DFT results

DFT-PBEsol predicts that NaVN2 [Fd-3m, No. 227] has a heat of formation of -0.62 eV/atom.